First-principles data

Q: What does r2SCAN on HSE06 geometries give for a Si-on-Ga substitution next to the Ga vacancy (Si_Ga–V_Ga) in zinc blende GaAs (charge -1, spin 1/2, about C1 symmetry, nucleus: As with 4 Ga at 2.46 to 2.50 Å, 4.08 Å from the atom with the most spin)?
A: The ⁷⁵As nuclear quadrupole coupling constant is 16.8 MHz and the Voronoi spin population of the atom is 0.045 electrons.